Simulation summary

With rev-vdW-DF2//r2SCAN+rVV10, we obtain for the reaction GeCl3* → GeCl2* + Cl* (decomposition of an adsorbed fragment; the group's Cl moves to a surface Si atom that is two bonds from its site, and its Ge atom bonds to a surface Si atom that is two bonds from its site) at the two atoms of one dimer (Si-GeCl3 and Si-Cl) on Si(001)-(2×1), bare except at the reaction site (2.36 nm² simulation cell) (remark: r2SCAN+rVV10 missed its lab check on barriers; may be too high, as neighbouring dimers tilt alike at a saddle; the path was followed in a higher electronic state; the surface rearranged as it relaxed) a reaction barrier referenced to the starting point of the path of 0.27 eV and a barrier for the reverse reaction of 0.98 eV.
Calculations on the reaction Ru(CH3)Cp(CO)2* + O* → Ru(cyclo[CCHCHCHCH])(CH3)(CO)2* + OH* on Ru(0001) precovered with 10.1 O per nm² (1.59 nm² cell) with harmonic transition-state theory on r2SCAN+rVV10//rev-vdW-DF2 (remark: the same calculation in rev-vdW-DF2 missed its lab check on clean surfaces' barriers; may be too fast, as any rise to the separated fragments isn't counted) yield a common logarithm of the rate constant of the forward reaction in s⁻¹ per site, at 200 °C and unit coverages of -1.4, a common logarithm of the rate constant of the forward reaction in s⁻¹ per site, at 300 °C and unit coverages of 1.5 and a common logarithm of the rate constant of the forward reaction in s⁻¹ per site, at 400 °C and unit coverages of 3.6.
Calculations on the reaction MoHCp2* → MoH(Cp)* + (Cp)* on Si-terminated Mo5Si3(110) with harmonic transition-state theory on optB88-vdW//rev-vdW-DF2 (remark: the same calculation in rev-vdW-DF2 missed its lab check on barriers; the barrier may be far too high, as the path may not begin at the reactant's lowest pose) yield a lg(k<sub>fwd</sub>/s⁻¹) at 200 °C of 8.2, a lg(k<sub>fwd</sub>/s⁻¹) at 300 °C of 9.0, a lg(k<sub>fwd</sub>/s⁻¹) at 400 °C of 9.6 and a log10 of the reverse rate coefficient in s⁻¹ per surface site at 300 °C, for unit coverages of the reacting species of 0.1.
With r2SCAN ΔSCF, we obtain for a Ga atom (neighbours O at 1.83, 1.87, 1.89 and 2.24 Å; H at 1.72 Å; nearest metal Ga at 2.85 Å; 1.72 Å from the defect) at an O vacancy holding one H (charge -1; as H on metal; the missing O was bonded to 1 In and 3 Ga; nearest metals Ga at 1.7 Å, Ga at 1.9 Å, Ga at 2.2 Å, In at 2.5 Å and Ga at 3.4 Å) in a-InGaO (In:Ga = 1:2) (remark: not checked against measurements; a learned potential made the glass; it may ionize in a larger cell; metals trap two of the electrons, and in HSE06 such forms are almost never as stable as charge +1; without the cell's charged background, about 0.2 eV higher per unit of positive charge) a Ga 2p core-level shift (CLS) from the mean Ga binding energy in the pristine film of -0.09 eV.
With optB86b-vdW, we obtain for 6L-WSe<sub>2</sub>, AbA CaC AbA CaC AbA BcB stacked (atomic planes listed from the bottom, A/B/C for anions and a/b/c for cations) (remark: not checked against measurements) a computed band gap of 1.06 eV.
With ωB97M-V//ωB97X-D3(BJ), we obtain for the gas-phase dissociation CrCp(CO)2(NO) → CrCp(CO)(NO) + CO (remark: not checked against measurements; far from the other functionals; the double hybrid and the other functionals disagree; spin-contaminated) a 0 K bond dissociation energy of 1.13 eV.
Calculations on the first activated complex formed when an aqueous OH⁻ ion breaks the silicon–oxygen bond of the SiO<sub>2</sub> model compound SiF<sub>3</sub>-OSi(OH)<sub>3</sub> (2 further explicit waters, etchant at 1 mol/L, associative path; at this point: Si-O forms and H transfer) with ωB97M-V/SMD//B3LYP-D4 yield a Wiberg bond index of the Si–O bond to the leaving group of 0.81, a partial charge on the central Si from IAO population analysis of 2.08 e, a q<sub>IAO</sub>(leaving O) of -1.03 e and a forming-bond Si–O Wiberg index of 0.17.
Calculations on a substitutional calcium impurity at the tin site in rutile tin dioxide (P4<sub>2</sub>/mnm, #136) (charge -1, spin 1/2, about Cs symmetry, nucleus: Sn with 6 O at 1.99 to 2.12 Å, 2.12 Å from the atom with the most spin) with HSE06 (remark: the isotropic part lacks core polarization) yield a ¹¹⁹Sn isotropic hyperfine parameter of 138 MHz and an anisotropic part (A∥ − a)/2 of the ¹¹⁹Sn hyperfine interaction of 5.02 MHz.
Calculations on a Hf atom (bonded to 4 Cl, and to O of the surface) of intact adsorbed HfCl4 on bare bixbyite In2O3(111) (coverage 0.56 per nm²) with r2SCAN on r2SCAN+rVV10 geometries (remark: partly dissociated, with a bond stretched by over 18%; at best metastable, as a reacted form is lower) yield a Hf Bader charge (ground state) of 2.39 e, a Bader charge of Hf with the core hole (hole charge included) of 2.41 e and an increase in the adsorbate's Bader electron population with the core hole (an overestimate of the charge transfer) of 0.31.
With r²SCAN, we obtain for an O atom (bonded to 2 In, 1 Ga and 2 Zn; 3.07 Å from the defect) at an O vacancy (charge +2; the missing O was bonded to 2 In and 1 Zn; nearest metals In at 2.3 Å, In at 2.5 Å, Zn at 2.8 Å, Ga at 2.9 Å and Ga at 3.0 Å) in amorphous In-Ga-Zn oxide (In:Ga:Zn = 2:1:3) (remark: not checked against measurements; a learned potential made the glass; without the cell's charged background, about 0.2 eV higher per unit of positive charge; with the core hole its sign may differ) an initial-state contribution to the O 1s binding energy shift from the average over O atoms in the defect-free film of -0.28 eV and an O 1s binding energy shift in the initial-state approximation, relative to the same atom without the defect of -0.18 eV.
With r²SCAN, we obtain for (01-12) cleavage with Ca replacing Al atoms at the fracture plane in rhombohedral alumina (Al<sub>2</sub>O<sub>3</sub>) (R-3c, #167) (corundum-type structure, 2.05 Ca per nm² or 1 per 2 primitive cells of the plane, neutral cell, cut between atomic planes 1.35 Å apart, with O outermost on both sides) (remark: not checked against measurements; may depend on the slab's thickness) a change in relaxed cleavage energy per calcium atom (energy of segregation from the crystal to the cleaved surface, negative means embrittlement) of -3.11 eV, a relative change in relaxed work of separation with respect to the pure crystal of -26.0 % and an ideal work of separation to form two relaxed surfaces of 2.91 J/m².
Calculations on the etch step CF4(g) → CF3 (near the surface, with no covalent bond to it) + F (on 3 Co) (CF4 breaking its C-F bond) on Co (0001) surface, no adsorbates (in-plane supercell area: 0.84 nm2) with transition-state theory on r2SCAN+rVV10 (remark: not checked against measurements) yield a lg(r/s⁻¹) per free surface site at 25 °C, starting from the gas at a pressure of 1 Torr of -18.8, a lg(r/s⁻¹) per free surface site at 250 °C, starting from the gas at a pressure of 1 Torr of -9.1, a lg(r/s⁻¹) per free surface site at 600 °C, starting from the gas at a pressure of 1 Torr of -3.7, a log10 k<sub>ads</sub>→TS (s⁻¹) at 25 °C, adsorbed state as reactant of -12.1 and a log10 k<sub>ads</sub>→TS (s⁻¹) at 250 °C, adsorbed state as reactant of -1.3.
With PBEsol (partly with r2SCAN force constants) + T-matrix and Boltzmann transport, we obtain for Ce on Al's site in wurtzite AlN (P63mc) (neutral, 1 unpaired electron, 1e20 defects/cm³, averaged over directions) (remark: the same calculation in r2SCAN missed its lab check; leaves out scattering by the defect's spin or reorientation; sensitive to a small gap between the defect's levels) a loss of lattice thermal conductivity (LTC) at 300 K of 67 % and an additional thermal resistivity at 300 K of 6.6 m K/kW.
With r2SCAN+rVV10 with HSE06 band edges, we obtain for a substitutional antimony impurity at the cadmium site in zinc-blende cadmium telluride (F-43m, #216) (remark: a further charge may be stable) a lowest charge state that is stable of 0.00 e.
Calculations on the band of the bend of OH bonded to Si (mixed with the Si-O stretch of OH bonded to Si; the 3rd highest in wavenumber of 3 such; one mode per cell) at the reacting site after the step O-H* + SiMe2(NMe2)2 → O-SiMe(NMe2)2* + CH4 on hydroxylated α-cristobalite SiO<sub>2</sub>(101) (single silanols, 4.9 OH/nm²) (slab model with a cell area of 1.6 nm²) with rev-vdW-DF2 (remark: such values missed their lab check in r2SCAN+rVV10; the product may have lower forms) yield a vibrational frequency in the harmonic approximation of 882 cm-1.
Calculations on Ti-decorated Σ3 (112)[1-10] coherent twin boundary of bcc W (replacing W, 8.13 solute atoms per nm²) with r²SCAN (remark: the solute's site lies off the boundary plane; the solute changed the boundary's structure) yield a minimum Ti–W separation of 2.71 Å, a minimum Ti-Ti distance of 2.74 Å, a Ti solute Bader net charge of 1.19 e and a segregation-induced normal expansion of the grain boundary, relative to the undecorated boundary of -0.04 Å.
With LAK ΔSCF on r2SCAN geometries, we obtain for a Ga atom (neighbours O at 1.86, 1.87 and 1.90 Å; H at 1.56 Å; nearest metal Ga at 2.99 Å; 1.56 Å from the defect) at interstitial H (charge -1; as H on metal; nearest metals Ga at 1.6 Å, Zn at 2.2 Å, Zn at 2.6 Å, Ga at 3.1 Å and Ga at 3.2 Å) in In-Ga-Zn oxide (amorphous, 1:2:1 metal atomic ratio) (remark: not checked against measurements; a learned potential made the glass; usually not the lowest form at this charge; includes a lasting rearrangement of the glass; without the cell's charged background, about 0.2 eV higher per unit of positive charge) a Ga 2p core-level shift (CLS) from the mean Ga binding energy in the pristine film of -0.21 eV.
With r2SCAN-D4/SMD//B3LYP-D4 with no outer waters and a literature proton hydration energy, we obtain for the dissociation of aqueous [Zr(H<sub>3</sub>SiO<sub>4</sub>)<sub>2</sub>(OH)<sub>2</sub>(H<sub>2</sub>O)<sub>3</sub>] into [Zr(H<sub>3</sub>SiO<sub>4</sub>)<sub>2</sub>(OH)<sub>3</sub>(H<sub>2</sub>O)]⁻, H⁺ and H<sub>2</sub>O (ligand, in any protonation state: silicate) (remark: the same calculation in ωB97M-V/SMD missed its lab check; the method's mean absolute error on like measurements is 4.0 log units) an ionisation constant pKa at 25 °C of 4.5.
With PBEsol + Landauer transport, we obtain for Si substituting for Al at the Σ5 (310)[001] symmetric tilt grain boundary in θ-CuAl2 (1.1 solute atoms per nm²) (remark: the same calculation in r2SCAN missed its lab check on pure metals' clean boundaries; may include another fault beside the boundary; may not be converged) a change in specific resistance relative to the clean grain boundary of 0.033 fΩ m², an ASR (area-specific resistance) of 0.480 fΩ m², a mean electron reflectivity of 31.5 % and a specific Landauer conductance (per unit area) of 0.6552 ×10¹⁵ S/m².
With ωB97M-V//ωB97X-D3(BJ), we obtain for the gas-phase dissociative ionization e⁻ + Ti(CH2tBu)Cl3 → Ti(CH2tBu)Cl2 + Cl⁺ + 2 e⁻ (remark: not checked against measurements) a thermochemical reaction threshold ΔE(0 K) of 17.04 eV.
Calculations on P trapped at a vacancy of Co in CoSi2 (Fm-3m) (P next to 8 Si, including the vacancy's formation, P taken from P2 gas, removed Co referred to the pure element) with RPBE on rescaled r2SCAN geometries (remark: not checked against measurements) yield a solution energy E<sub>sol</sub> excluding zero-point energy of 0.90 eV and a solution energy including r2SCAN zero-point energy of 0.93 eV.
With ωB97M-V/SMD//B3LYP-D4, we obtain for the second transition-state structure of HCl-mediated Sn-O bond rupture in aqueous SnF<sub>3</sub>-OSi(OH)<sub>3</sub> (Sn silicate cluster) (3 further explicit waters, etchant at 1 mol/L, its parts already together, a path on which the metal first binds the new group; at this point: H transfer) a Wiberg bond index of the Sn–O bond to the leaving group of 0.40, a partial charge on the central Sn from IAO population analysis of 1.95 e and a q<sub>IAO</sub>(leaving O) of -0.95 e.
With r²SCAN, we obtain for tungsten substituted for aluminum at the coincidence-site-lattice (CSL) interface of NiAl(110) and Ru(0001) (one solute per 0.93 nm² of interface, lattice-matched at 8:15 surface cells with a 30° twist, mismatch strain of -0.2% and -2.2% taken up by Ru) (remark: this method missed its lab check; an idealized interface, with no sites tried inside the Ru; the conductor would break within itself first) a Rice-Wang change in cleavage work per impurity atom (negative when embrittling), impurity left on the Ru side of the cleaved interface of 2.54 eV and a ΔW<sub>sep</sub> (solute on the Ru fracture surface) of 0.44 J/m².
With optB88-vdW on rev-vdW-DF2 geometries, we obtain for an ordered monolayer of the amine C4H11N (R-NH2 → RNH2*, R = butyl) on bare tetragonal SrTiO3(001), SrO-ended (4.95 molecules per nm², 3 per cell) (remark: not checked against measurements) a grafting energy per molecule from the vapour onto the ungrafted surface (favourable when negative) of -1.20 eV.